Calculated properties

Compound; Symmetry; Case; Functional; Remark; Result
bare W(110); -; inhibitor layer of acetylacetone (enol) (bound by Hacac → C5H7O2* + ½ H2), 1.48 nm² cell; RPBE//r²SCAN+rVV10; "r2SCAN+rVV10 missed its lab check on layers' densities and losses; this form may be reached only by further steps"; saturation coverage θ_sat (filled until no sites remain or further molecules gain over 2.0 eV less than the first) 2.7 molecules per nm²
CCHCHCHCC on Rh(111); -; -; optB88-vdW//rev-vdW-DF2; the same calculation in rev-vdW-DF2 missed its lab check; formation energy (reference species: CH4(g), H2(g)) 6.39 eV
one H2O molecule on free-standing single-layer graphene with one O-substituted nanopore (six C atoms of one ring removed, 6 edge C → O); -; -; HSE06-D3(BJ) on r²SCAN+rVV10 geometries; "r2SCAN+rVV10 missed its lab check on the few such cases measured; partly strain, at r2SCAN+rVV10's lattice constant"; permeation barrier from the physisorbed state 0.267 eV
monoclinic HfO2; -; La atom occupying a Hf lattice site (La(Hf)), energetically preferred configuration in each charge state; HSE06; "the supercell may bias an open shell's anisotropy; not checked against measurements"; "algebraically smallest eigenvalue of Pij, the elastic dipole tensor, in the 0 charge state (positive if the crystal expands) 14.4 eV; intermediate principal elastic dipole component, charge 0 (sign convention: positive = expansive) 18.7 eV; largest eigenvalue of the defect force-dipole tensor at charge 0 (positive when the defect expands the lattice) 26.1 eV"
CsCl-type AlRu; -; single-crystalline, (110) top surface, I ∥ [001], specularity parameter p = 0 at all surfaces; r²SCAN + a Boltzmann size-effect model; "not checked against measurements; its bulk resistivity comes from a calculation that missed its lab check"; "295 K resistivity of a 5 nm-thick film 10.7 μΩ·cm; 295 K resistivity of a 10 nm-thick film 8.69 μΩ·cm; 295 K resistivity of a 20 nm-thick film 7.64 μΩ·cm"
CH3CH2CH2CH3 on Ru(10-15); -; -; r²SCAN+rVV10//rev-vdW-DF2; the same calculation in rev-vdW-DF2 missed its lab check; "adsorbate binding energy (negative = attractive) -1.07 eV; formation energy (reference species: CH4(g), H2(g)) 1.14 eV"
I substituting for one Mo atom at a depth of 0.6 Å in Si-terminated Mo3Si(110); -; I moves off-site on relaxation; RPBE on rescaled rev-vdW-DF2 geometries; "the same calculation in rev-vdW-DF2 missed its lab check on pure metals; metastable, as the impurity lies lower away from the site"; "ΔE for host + HI(g) → host with I replacing one Mo + ½ H2(g) + Mo(s) 1.41 eV; segregation energy ΔE_seg referenced to a like site 4.1 Å beneath the surface (negative values favour this site) -4.24 eV"
adsorbate-free Mo (110) facet; -; "surface Mo atom (bonded to 10 Mo, and to F of the adsorbate; level with the adsorbate-free surface's top heavy atom; one of 6 alike) beside reacted NF3 (split into N (on Mo) and 3 × F (on Mo)), coverage 0.89 × 10¹⁴ cm⁻²"; r²SCAN ΔSCF on r²SCAN+rVV10 geometries; "its lab check passed, but had no case like this; other products may be lower"; "binding energy Eb of the molybdenum 3d5/2 level with respect to the Fermi energy after calibration to one experimental line 227.83 eV; molybdenum 3d5/2 core-electron binding energy shift (ΔCEBE) from the same level in the substrate -0.07 eV; Mo 3d5/2 initial-state shift vs. the substrate line 0.05 eV; ΔBE_final(Mo 3d5/2) vs. substrate peak -0.12 eV"
InGaZnO4; P2/m; Zn on Ga's site next to Zn on Ga's site, Ga and Zn ordered in rows, charge +1, spin 3/2, about Cs symmetry, nucleus: In with 6 O at 2.16 to 2.23 Å, 3.14 Å from the atom with the most spin; PBEsol on HSE06 geometries; a mean over unlike nuclei or directions; "CQ(¹¹⁵In) 183 MHz; spin density integrated over the atom's Voronoi cell -0.002 electrons"
hydroxylated α-cristobalite SiO2(101) with 4.9 OH/nm² as single silanols; -; ordered monolayer of the silanetriol C6H8O3Si (O-H* + R-Si(OH)3 → O-Si(OH)2R* + H2O, R = phenyl), 1-molecule cell, 2.45 molecules/nm²; rev-vdW-DF2; "this kind of calculation missed its lab check; the silanes aren't cross-linked"; monolayer thickness (top atom of the uncoated surface to top atom of the molecules, excluding H) 3.6 Å
the reaction CH2CCH* → CH2CC* + H* on Cu(111); -; -; harmonic transition-state theory on optB88-vdW//rev-vdW-DF2; the same calculation in rev-vdW-DF2 missed its lab check on barriers; "log10 of the rate constant of the forward reaction in s⁻¹ at 200 °C -1.2; log10 of the rate constant of the forward reaction in s⁻¹ at 300 °C 1.3; log10 of the rate constant of the forward reaction in s⁻¹ at 400 °C 3.1; lg(k_rev/s⁻¹) at 300 °C, site-normalised, unit coverages 4.6"
single ruthenium atom on the (0001) face of zinc; -; -; r²SCAN+rVV10; -; "nearest Zn neighbor distance in the transition-state geometry of the most favorable hop 2.40 Å; height h at the TS of the most favorable hop, above the top atom of the clean surface 1.60 Å; Bader charge at the transition state for the most favourable hop -0.26 e; absolute Hirshfeld spin moment of the adatom at the saddle point of the easiest hop 1.66 μB"
CH3C(N)NC* on Al/Co-terminated CoAl(110); -; -; rev-vdW-DF2; "this method missed its lab check; the program warned about an electronic state"; E_f [CH4(g)/NH3(g)/H2(g) reference] 3.23 eV
amorphous Si3N4 with 4.3×10¹⁴ cm⁻² NH2 and 4.3×10¹⁴ cm⁻² NH; -; "reaction N-H* + HfCl4 → N-HfCl3* + HCl at a full inhibitor layer of pivalic acid (bound by tBuCOOH + NH2* → C5H9O2* + NH3; 3.4 per nm²), 1.16 nm² supercell"; ωB97M-V//r²SCAN+rVV10; "not checked against measurements; from a constrained structure, not a true saddle; its edge-sharing tetrahedra may be unusually reactive; one patch of a glass that a learned potential made; the slab has a lower form"; "apparent barrier (transition state vs. separated reactants) 2.81 eV; Ea from the adsorbed state 3.25 eV; ΔETS = ETS(with inhibitor) − ETS(without inhibitor), best site on each surface 4.13 eV"
Si3Ge (P-4m2) doped with aluminum to 7.5×10²⁰ cm⁻³ (6.25% of the germanium sites); -; atomically ordered alloy, neutral dopants on a regular lattice, r2SCAN cell of the dopant-free crystal, SOC off; TASK on r²SCAN geometries; not checked against measurements; "energy of the conduction valley at 0.33 of the way from Γ to Z relative to the band edge (undoped host) 0.254 eV; change on doping in the energy of the conduction valley at 0.33 of the way from Γ to Z relative to the band edge -0.030 eV"
hexagonal 2H-MoS2 (P63/mmc) with S sites 1% occupied by P (3.7×10²⁰ dopants/cm³); -; ordered uncharged dopants in a bulk layered crystal, r2SCAN+rVV10-optimized lattice of the undoped material, spin-orbit effects ignored; r²SCAN on r²SCAN+rVV10 geometries; not checked against measurements; "energy of the conduction valley at K relative to the band edge (undoped host) 0.064 eV; change on doping in the energy of the conduction valley at K relative to the band edge -0.002 eV"
reaction Ir(C2H4)2Cp(g) + 20 N2O(g) → Ir(s) + 9 CO2(g) + 9/2 H2(g) + 20 N2(g) + 2 H2O(g); -; -; optB88-vdW//rev-vdW-DF2; this method missed its lab check, putting depositions too far uphill; "reaction energy from total electronic energies -48.85 eV; ΔG_rxn (200 °C, each gas at 1 bar) -60.26 eV; ΔG_rxn (300 °C, each gas at 1 bar) -62.30 eV; ΔG_rxn (400 °C, each gas at 1 bar) -64.38 eV"
Ge(111) whose top-layer Ge atoms each carry one Cl; -; etch step H(g) → H (on its neighbour Ge), with none of the surface's bonds parted (the first reaction of H• near the Ge-Ge back bond of (*Ge)3GeCl), 1.25 nm² surface cell; HSE06-D3(BJ)//r²SCAN+rVV10 with a CCSD(T) cluster correction; "this method missed its lab check on barriers; a lower path may exist; another bond may react more easily; semilocal DFT tends to lower or remove radicals' barriers; the saddle may be that of another motion"; "intrinsic activation energy (relative to the adsorbed reactant) 0.18 eV; energy of the transition state relative to the isolated reactants 0.17 eV; maximum energy climb along the reaction path, from any state to a later one 0.18 eV"
Ti-terminated rock-salt TiN(111) barrier layer of 7 atomic planes between fcc Cu(111) leads; -; films in order from the bottom, supercell of 13/9/13 surface cells, strained ≤ 1% to match, close-packed rows of each film at 14° then 14° to those of the film below, no misorientation between the two leads; PBEsol + Landauer transport; "the same calculation in r2SCAN missed its lab check on sharp joins of pure metals; an idealized interface"; "RA 3.66 fΩ m²; mean reflection coefficient for electrons 80.3 %; conductance per area from the Landauer formula 0.2195 ×10¹⁵ S/m²"
GaN; -; defect pair of a N vacancy defect and a Ga vacancy defect (Vac(N)–Vac(Ga)), charge +1, spin 1/2, about C1 symmetry, nucleus: N with 4 Ga at 1.94 to 1.96 Å, 2.98 Å from the atom with the most spin; DD-PBE0 on HSE06 geometries; -; "¹⁴N isotropic hyperfine coupling constant 4.07 MHz; dipolar hyperfine coupling T of ¹⁴N (A∥ = A_iso + 2T) 2.08 MHz; quadrupolar coupling constant CQ for nitrogen-14 0.05 MHz; spin density integrated over the atom's Voronoi cell 0.036 electrons"
second intermediate in the aqueous cleavage of the Si-O bond of Si(OH)F2-OSi(OH)3 (a cluster model of SiO2) by HF2⁻ with NH4⁺; -; "3 further explicit waters, etchant at 1 mol/L, its parts already together, associative path; at this point: adduct"; ωB97M-V/SMD//B3LYP-D4; -; "Wiberg bond order between the central Si and the leaving O 0.55; central Si atomic charge (IAO) 1.95 e; q_IAO(leaving O) -1.03 e"
gas-phase dissociative ionization e⁻ + Te(iPr)Cl → TeCl + iPr⁺ + 2 e⁻; -; -; r²SCAN-D4//ωB97X-D3(BJ); not checked against measurements; thermochemical threshold at 0 K 9.30 eV
non-crystalline Al2O3 with 7.2 surface OH groups per square nanometer; -; "reaction O-H* + Hf(NMe2)4 → O-Hf(NMe2)3* + HNMe2 (Hf(NMe2)4 = tetrakis(dimethylamido)hafnium) at a full inhibitor layer of acetic acid (bound by AcOH + OH* → C2H3O2* + H2O; 5.4 per nm²), less one molecule per cell,, 1.11 nm² supercell"; ωB97M-V//r²SCAN+rVV10; "not checked against measurements; one patch of a glass that a learned potential made; the reference layer relaxed to a lower form; the slab has a lower form"; overall reaction energy, separated reactants to separated products -0.07 eV
CH2NH2(ads) → CHNH2(ads) + H(ads) on Al-terminated Al3Ti(110); -; -; RPBE//rev-vdW-DF2; -; activation energy (Ea) relative to the adsorbed reactant state 1.29 eV
amorphous Ga2O3; -; "Ga atom (bonded to 4 O; 2.52 Å from the defect) at interstitial H (charge -1; as a hydroxyl; nearest metals Ga at 2.5 Å, Ga at 2.5 Å, Ga at 2.6 Å, Ga at 2.7 Å and Ga at 2.7 Å)"; LAK on r²SCAN geometries; "such values missed their lab check; a learned potential made the glass; metals trap two of the electrons, and in HSE06 such forms are almost never as stable as charge +1; includes a lasting rearrangement of the glass; the sign means little, as η is near 1"; C_Q (e²qQ/h) of ⁷¹Ga 20.1 MHz
a-GaZnO (Ga:Zn = 1:5); -; "O atom (neighbours Zn at 1.94 Å (which has 4 O), Ga at 1.94 Å (5 O), Zn at 1.95 Å (3 O), Zn at 2.04 Å (5 O); 4.56 Å from the defect) at an O vacancy holding one H (charge 0; as H on metal; the missing O was bonded to 1 Ga and 2 Zn; nearest metals Ga at 1.6 Å, Zn at 2.1 Å, Zn at 2.9 Å, Zn at 3.1 Å and Zn at 3.5 Å)"; r²SCAN; "not checked against measurements; a learned potential made the glass; this form is never the stable one in HSE06"; "¹⁷O isotropic hyperfine coupling constant -24.7 MHz; smallest-magnitude principal component of the oxygen-17 hyperfine interaction -15.8 MHz; oxygen-17 principal hyperfine parameter A of intermediate magnitude -16.0 MHz; largest-magnitude principal value of the ¹⁷O hyperfine tensor -42.2 MHz"
F-terminated Si(100)-(2×1) (one F per dimer atom); -; "etch step F2(g) → F (on a further Si) + F (on a further Si and its neighbour Si), with the surface's Si-Si parted (the first reaction of F2 near the C-Si dimer bond of (*Si)2(*SiF)CF; C in place of the reacting Si atom), 1.18 nm² surface cell"; r²SCAN+rVV10; -; TS bond distance of the F–F bond cleaved in the reaction 1.43 Å
HfO2/SiO2/Si(110); -; "O atom (bonded to 2 Si at 1.62 Å with an angle of 126°; 2.5 Å from the defect's centre; 2.5 Å into the amorphous SiO2 from the Si/SiO2 interface at the channel's upper face) at an O vacancy (charge 0; 2.5 Å into the amorphous SiO2 from the Si/SiO2 interface at the channel's upper face) in a stack"; r²SCAN ΔSCF on HSE06 geometries; "atoms' shifts narrowly missed their lab check; one small model of the interface"; O 1s core-level shift relative to the same atom in the defect-free structure -0.33 eV
monoclinic ZrO2(-111), hydroxylated (4.5 bridging OH per nm²); -; "reaction Ru(tmm)(CO)3 → Ru(tmm)(CO)2* + CO (Ru(tmm)(CO)3 = tricarbonyl(trimethylenemethane)ruthenium) at a full inhibitor layer of butylphosphonic acid (bound by BuPO3H2 + OH* → PC4H10O3* + H2O; 4.5 per nm²), 1.33 nm² supercell"; HSE06-D3(BJ)//r²SCAN+rVV10; "not checked against measurements; a surface atom is drawn up, over an unknown barrier; from a constrained structure, not a true saddle; the reference layer relaxed to a lower form"; "apparent barrier (transition state vs. separated reactants) 7.78 eV; Ea from the adsorbed state 8.37 eV; ΔETS = ETS(with inhibitor) − ETS(without inhibitor), best site on each surface 7.07 eV"
pristine TiN(100); -; "MoCl5 adsorbed on a full inhibitor layer of aniline (bound by aniline → C6H6N* + ½ H2; 4.5 per nm²), 1.78 nm² supercell"; transition-state theory on optB88-vdW//r²SCAN+rVV10; "not checked against measurements; it binds more strongly between the inhibitors; its electronic state is in doubt; the adsorbed precursor is ionized, so this holds only at about one per cell; with estimated vibrations"; "Arrhenius activation energy for molecular desorption (400 °C) 1.02 eV; log10 of the rate coefficient for molecular desorption in s⁻¹ at 250 °C 7.0; log10 of the rate coefficient for molecular desorption in s⁻¹ at 400 °C 9.2; log10 of the rate coefficient for molecular desorption in s⁻¹ at 550 °C 10.6"
tetragonal H2Hf; -; at the r2SCAN equilibrium geometry; HSE06 + Boltzmann transport with a constant mean free path; the same calculation in r2SCAN missed its lab check; "295 K ordinary Hall coeff. (low field, B along a, − for electrons, + for holes) -1.84 ×10⁻¹⁰ m³/C; initial slope dρ_H/dB of the ordinary Hall resistivity at 295 K for B ∥ c (negative if electron-like) -8.64 ×10⁻¹⁰ m³/C; ordinary Hall coefficient R0 in the weak-field limit at 295 K, averaged over directions (negative for electron-like carriers) -4.11 ×10⁻¹⁰ m³/C"
the gas-phase reaction [V(nPr)4]2 → 2 V(nPr)4; -; -; PBE0-D3(BJ); "not checked against measurements; a ground state's spin is unsure; the dimer is a loose pair"; "reaction enthalpy for dissociation at 298 K 26.6 kJ/mol; ΔS_rxn at 298 K and 1 bar 207 J/(mol K)"